First-principles data

formula, space group, case, theory, remark, result
amorphous oxide of In and Zn in the atomic ratio 5:1, -, "O atom (neighbours In at 2.12 Å (which has 6 O), In at 2.17 Å (5 O), In at 2.17 Å (5 O), In at 2.43 Å (6 O); 3.64 Å from the defect) at an O vacancy holding one H (charge +1; as H on metal; the missing O was bonded to 3 In; nearest metals In at 1.9 Å, In at 2.0 Å, In at 2.1 Å, Zn at 3.5 Å and In at 3.5 Å)", r2SCAN meta-GGA, "not checked against measurements; a learned potential made the glass; without the cell's charged background, about 0.2 eV higher per unit of positive charge; with the core hole its sign may differ", "initial-state oxygen 1s core-electron binding energy minus its mean value in the film without defects -0.23 eV; O 1s binding energy shift without final-state effects, relative to the same atom in the absence of the defect -0.49 eV"
amorphous W2N with one added Ag atom, -, "largest-void insertion with ionic relaxation, mean of the per-site values", RPBE on r2SCAN geometries, "the same calculation in r2SCAN missed its lab check; a learned potential made the glass; other atoms move most in some hops; the glass settled further at some sites; an estimate, as the glass settled further at some sites; single hops understate the barrier to diffusion", solution energy at the transition state of the lowest-barrier hop (bulk Ag reference) 3.26 eV
Al2O3 on InGaZnO4 (both amorphous), -, O atom (bonded to 1 H at 0.98 Å and 2 In at 2.11 to 2.20 Å; bonded to the added H; 4.1 Å into the amorphous InGaZnO4 from the interface) at C on O's site with added H (charge +7; 2.8 Å into the amorphous InGaZnO4 from the interface) in a stack, r2SCAN ΔSCF on HSE06 geometries, atoms' shifts narrowly missed their lab check; one small model of the interface; includes a wider rearrangement of the stack; an unsure alignment; atoms move off their sites, "EB(O 1s, with defect) − EB(O 1s, same atom without defect) 2.64 eV"
NiAl, Pm-3m, "randomly distributed substitutional Ru on Ni sites, Ni-site fraction 12%, overall site fraction 6.1/100", GGA-PBEsol, -, Fermi-level DOS per atom 0.45 states/(eV atom)
shorted MIM capacitor with a wurtzite ZnO(0001) dielectric and Ta(110) electrodes, -, "8-cation-layer film, bcc Ta coherently strained to the film, monodomain", PBEsol on r2SCAN+rVV10 geometries, "not checked against measurements; an electrode reconstructed; an interface reacted; a band edge is near the Fermi level in r2SCAN+rVV10, so carriers may spill into the film", normal component of the electric field within the film (negative if directed against the polarisation) 2.9 MV/cm
carbon atom adsorbed on the Si/Ti termination of Ti5Si3(0001), -, "C at its most stable site, 2.1 atoms/nm²", r2SCAN+rVV10 on rescaled rev-vdW-DF2 geometries, the same calculation in rev-vdW-DF2 missed its lab check on pure metals; the slab may have a lower magnetic state, ΔE_ads(C) vs. CH4(g) − 2 H2(g) (< 0 exothermic) 1.02 eV
amorphous Ga-Zn oxide (Ga:Zn = 1:2), -, "O atom (bonded to 1 Ga and 2 Zn; 3.85 Å from the defect) at an O vacancy holding two H (charge 0; as two H on metals; the missing O was bonded to 1 Ga and 3 Zn; nearest metals Ga at 1.7 Å, Zn at 2.2 Å, Zn at 2.4 Å, Zn at 2.5 Å and Zn at 3.3 Å)", r2SCAN meta-GGA, not checked against measurements; a learned potential made the glass; includes a lasting rearrangement of the glass; with the core hole its sign may differ, "initial-state oxygen 1s core-electron binding energy minus its mean value in the film without defects 0.20 eV; O 1s binding energy shift without final-state effects, relative to the same atom in the absence of the defect 0.05 eV"
rock-salt MgO, -, "O vacancy defect adjacent to Sc incorporated on the Mg sublattice, charge 0, spin 1/2, about C2v symmetry, nucleus: Mg with 5 O at 2.07 to 2.13 Å, 2.94 Å from the atom with the most spin, mean of 2 alike", DD-PBE0 on HSE06 geometries, the isotropic part lacks core polarization, isotropic hyperfine constant a(²⁵Mg) 2.36 MHz; b(²⁵Mg) = (A∥ − a)/2 0.23 MHz
elementary step *SiHBr2 → *SiBr2 + *H over Sc/Si-terminated ScSi(010) (lattice parameters ordered c < a < b), -, -, r2SCAN+rVV10//rev-vdW-DF2, not checked against measurements; an adsorbate has partly split, ΔrE for separately adsorbed species -0.30 eV
"N2O adsorbed on hydroxylated monoclinic HfO2(001), with 7.6 bridging OH per nm²", -, "coverage 0.95 per nm², intact", RPBE-D3//r2SCAN+rVV10, not checked against measurements, adsorbate binding energy Eb (more negative = stronger binding) -0.15 eV
baddeleyite (ZrO2), -, "O vacancy defect adjacent to Cl incorporated on the O sublattice, charge 0, spin 1/2, on the O site with 3 Zr at a mean 2.09 Å and the O site with 3 Zr at a mean 2.09 Å, about C1 symmetry, nucleus: Zr with 6 O at 2.03 to 2.32 Å and 1 Cl at 2.47 Å, 4.59 Å from the atom with the most spin", DD-PBE0 on HSE06 geometries, -, net unpaired spin inside the atomic Voronoi polyhedron 0.007 electrons
the reaction Hf(N(CH3)2)2(Cp)* → Hf(N(CH3)2)(Cp)* + N(CH3)2* on Hf/N-terminated HfN(100), -, -, optB88-vdW//rev-vdW-DF2, the same calculation in rev-vdW-DF2 missed its lab check, "intrinsic activation energy of the surface step, from the adsorbed reactant 0.86 eV"